The (100) surface of LaRu2GeP [I4mm] (4.1 Å film) was studied in r²SCAN+SOC (remark: doubtful), where its density of states within about 0.2 eV of the Fermi level equals 0.790 states/eV per atom.
Neutral Pd on the Zn site in palladium zinc phosphide Pd8Zn2P [No. 123] (simulation box of 44 atoms) was studied in r2SCAN, where its mean outward shift of the defect site's first shell of neighbours equals 0.021 Å and its largest shift of a host atom equals 0.046 Å.